Simulation summary

Y2RuRhAl [Imm2, #44]
functional: r2SCAN meta-GGA
average Bader volume of Y: 15.7 Å3
average Bader volume of Ru: 29.3 Å3
average Bader volume of Rh: 28.1 Å3
average Bader volume of Al: 11.2 Å3

Ti4Ni2Pt3 [C2/m, #12]
functional: r2SCAN meta-GGA
average Bader volume of Ti: 9.7 Å3
average Bader volume of Ni: 13.9 Å3
average Bader volume of Pt: 21.1 Å3

Ba2GaSb2 [Ibam, #72]
functional: r2SCAN+rVV10
average Bader volume of Ba: 30.8 Å3
average Bader volume of Ga: 20.1 Å3
average Bader volume of Sb: 49.7 Å3

LiFeInF6 [P4_2nm, #102]
functional: r2SCAN+U
average Bader volume of Li: 3.1 Å3
average Bader volume of Fe: 9.7 Å3
average Bader volume of In: 11.2 Å3
average Bader volume of F: 14.3 Å3

TmTe3 [Cmcm, #63]
functional: r2SCAN+rVV10
average Bader volume of Tm: 16.3 Å3
average Bader volume of Te: 33.6 Å3

C14H10ClN3Pt [C2/c]
functional: r2SCAN+rVV10
average Bader volume of Pt: 20.3 Å3
average Bader volume of C: 10.4 Å3
average Bader volume of N: 10.8 Å3
average Bader volume of H: 6.6 Å3
average Bader volume of Cl: 33.3 Å3

Na3Nd2YTe6 [C2/m, #12]
functional: r2SCAN+rVV10
average Bader volume of Na: 10.1 Å3
average Bader volume of Nd: 21.2 Å3
average Bader volume of Y: 16.6 Å3
average Bader volume of Te: 49.6 Å3

C20H36Cl2CuN12O8 [P-1]
functional: r2SCAN+rVV10
average Bader volume of Cu: 10.8 Å3
average Bader volume of C: 8.6 Å3
average Bader volume of O: 17.0 Å3
average Bader volume of N: 13.1 Å3
average Bader volume of H: 5.6 Å3
average Bader volume of Cl: 5.5 Å3

Y4Ti3SnO14 [R-3m]
functional: r2SCAN meta-GGA
average Bader volume of Y: 12.3 Å3
average Bader volume of Ti: 6.8 Å3
average Bader volume of Sn: 9.8 Å3
average Bader volume of O: 13.1 Å3

K2ReF6 [P-3m1, #164]
functional: r2SCAN meta-GGA
average Bader volume of K: 18.5 Å3
average Bader volume of Re: 11.6 Å3
average Bader volume of F: 14.3 Å3

Ni5CuGa4 [P4/mmm, #123]
functional: r2SCAN meta-GGA
average Bader volume of Ni: 11.8 Å3
average Bader volume of Cu: 11.1 Å3
average Bader volume of Ga: 11.7 Å3

Ca4Al3Ge [Pmm2, #25]
functional: r2SCAN meta-GGA
average Bader volume of Ca: 16.4 Å3
average Bader volume of Al: 37.0 Å3
average Bader volume of Ge: 42.9 Å3

TlFe2S3 [P2_1/m, #11]
functional: r2SCAN meta-GGA
average Bader volume of Tl: 31.5 Å3
average Bader volume of Fe: 11.4 Å3
average Bader volume of S: 28.0 Å3

CsGaSiO4 [P6_3, #173]
functional: r2SCAN meta-GGA
average Bader volume of Cs: 33.1 Å3
average Bader volume of Ga: 8.5 Å3
average Bader volume of Si: 2.8 Å3
average Bader volume of O: 17.2 Å3

Ba2CuAuN [P4/mmm]
functional: r2SCAN+rVV10
average Bader volume of Ba: 25.8 Å3
average Bader volume of Cu: 18.4 Å3
average Bader volume of Au: 34.3 Å3
average Bader volume of N: 15.1 Å3

BaSr4Ir [C2/m, #12]
functional: r2SCAN meta-GGA
average Bader volume of Ba: 62.5 Å3
average Bader volume of Sr: 43.1 Å3
average Bader volume of Ir: 51.0 Å3

Ba8Au5Ge [I-4, #82]
functional: r2SCAN meta-GGA
average Bader volume of Ba: 31.0 Å3
average Bader volume of Au: 43.9 Å3
average Bader volume of Ge: 46.0 Å3

MgMnGa2 [P4/mmm, #123]
functional: r2SCAN meta-GGA
average Bader volume of Mg: 5.7 Å3
average Bader volume of Mn: 15.9 Å3
average Bader volume of Ga: 21.6 Å3

Rb3Mg2I2Br5 [I4/mmm, #139]
functional: r2SCAN+rVV10
average Bader volume of Rb: 28.8 Å3
average Bader volume of Mg: 6.0 Å3
average Bader volume of I: 58.0 Å3
average Bader volume of Br: 37.0 Å3

Hf2IrCu [Fm-3m]
functional: r2SCAN meta-GGA
average Bader volume of Hf: 13.4 Å3
average Bader volume of Ir: 26.0 Å3
average Bader volume of Cu: 15.7 Å3

Rb2MnSe2 [Ibam]
functional: r2SCAN+rVV10
average Bader volume of Rb: 30.0 Å3
average Bader volume of Mn: 14.1 Å3
average Bader volume of Se: 43.3 Å3

La6SiAs2S3 [C2/m, #12]
functional: r2SCAN+rVV10
average Bader volume of La: 23.0 Å3
average Bader volume of Si: 34.8 Å3
average Bader volume of As: 34.2 Å3
average Bader volume of S: 30.0 Å3

Au2ScO4 [C2/c]
functional: r2SCAN meta-GGA
average Bader volume of Au: 15.4 Å3
average Bader volume of Sc: 8.8 Å3
average Bader volume of O: 10.9 Å3

Ce3PuO8 [R-3m, #166]
functional: r2SCAN+U
average Bader volume of Ce: 14.9 Å3
average Bader volume of Pu: 15.3 Å3
average Bader volume of O: 12.5 Å3